Calculated properties

Calculations on AlH(CH3)2 on Al-terminated RuAl(100) with 5.6 Cl atoms per nm² preadsorbed (surface cell area 1.07 nm²) with r²SCAN+rVV10//rev-vdW-DF2 (remark: the same calculation in rev-vdW-DF2 missed its lab check on clean surfaces; the search may have missed a lower arrangement of the layer) yield an energy of adsorption (negative = exothermic) of -2.76 eV and a change in E_ads with respect to the pristine surface (positive = less strongly bound) of -0.53 eV.
With r2SCAN meta-GGA, we obtain for Ru at the Mo/TaN coincidence phase boundary, (110) plane of Mo against the Ta-terminated (0001) plane of WC-type TaN (one solute atom per 1.05 nm², with TaN strained 1.4% and -0.7% to fit a 15:14 surface-cell match at 0.4° rotation) (remark: this method missed its lab check; an idealized interface, with no sites tried inside the TaN; the host has moments that may be an artifact) a Rice-Wang change in work of separation per solute atom, solute on the Mo fracture surface (negative if embrittling) of -0.02 eV and a ΔW_sep (solute on the Mo fracture surface) of 0.00 J m-2.
Calculations on the etch step *AsH + HBr(g) → Br (on 1 In) + *AsH-H (HBr splitting its H-Br bond; once the site has reacted with 1 HBr) on bare In0.5Ga0.5As(110) slab (1.46 nm² surface cell) with r²SCAN+rVV10 (remark: the alloy is an ordered stand-in) yield an outward dipole moment of the cell at the TS relative to the unreacted surface of -0.08 e Å and a dipole change Δμ per cell along the outward surface normal (adsorbed-product state minus starting surface) of -0.20 e Å.
Calculations on an In atom (bonded to 5 O; to 6 O without the defect; 3.49 Å from the defect) at an O vacancy with one H 4.6 Å away (charge +1; as H on metal; the missing O was bonded to 1 In and 3 Zn; the metals nearest to the vacant site are Zn at 1.9 Å, Zn at 2.3 Å, In at 2.6 Å, Zn at 2.9 Å and Ga at 3.2 Å) in a-InGaZnO4 model prepared by cooling at 270 K/ps with LAK on r²SCAN geometries (remark: such values missed their lab check, which had only other elements; a learned potential made the glass; includes a lasting rearrangement of the glass) yield a C_Q (e²qQ/h) of ¹¹⁵In of 347 MHz.
Calculations on potassium incorporated on the tantalum sublattice in tantalum heminitride (Ta2N) [P-31m] with PBEsol on r²SCAN geometries (remark: not checked against measurements) yield a dissolution energy of K with elemental bulk K and Ta as reference states of 5.32 eV.
With ωB97M-V//ωB97X-D3(BJ), we obtain for gaseous CoCp(C2Me2)⁻ (anion of: (2-butyne)(cyclopentadienyl)cobalt) a multiplicity of the most stable spin state of 2.
Calculations on cyclo[CCCH2CH2CH(O)CCH2CH]* → cyclo[CCCH2CH2CH(O)CCHCH]* + H* on Ir(100) with harmonic transition-state theory on rev-vdW-DF2 (remark: this method missed its lab check on barriers) yield a log10 of the forward rate coefficient in s⁻¹ at 200 °C of 8.3, a log10 of the forward rate coefficient in s⁻¹ at 300 °C of 9.2, a log10 of the forward rate coefficient in s⁻¹ at 400 °C of 9.9 and a base-10 logarithm of the per-site reverse rate constant in s⁻¹ at 300 °C and unit coverages of 6.4.
Calculations on a nitrogen vacancy defect adjacent to yttrium incorporated on the aluminum sublattice in 2H-aluminium nitride (charge -2, spin 1/2, about Cs symmetry, nucleus: N with 4 Al at 1.88 to 1.90 Å, 6.43 Å from the atom with the most spin, mean of 2 alike) with HSE06 hybrid DFT yield a ¹⁴N isotropic hyperfine coupling constant of 1.89 MHz, a ¹⁴N dipolar HFCC A_dip (A∥ = A_iso + 2A_dip) of 0.17 MHz, a C_Q(¹⁴N) of -0.14 MHz, a η_Q of 0.28, a Voronoi atomic spin population ρ of 0.004 electrons and a local s-channel spin population (PAW-sphere projection) of 0.001 electrons.